At the LAK on r²SCAN geometries level, an O atom (bonded to 1 In, 1 Ga and 1 Zn; 2.73 Å from the defect) at an O vacancy (charge +2; the missing O was bonded to 2 In, 1 Ga and 1 Zn; nearest metals Ga at 2.1 Å, In at 2.2 Å, In at 2.7 Å, Zn at 2.9 Å and Ga at 3.1 Å) in low-density amorphous structure of InGaZnO4 at 4.75 grams per cubic centimetre (remark: such values missed their lab check; a learned potential made the glass; includes a lasting rearrangement of the glass) shows a quadrupole coupling C_Q of ¹⁷O of 4.79 MHz.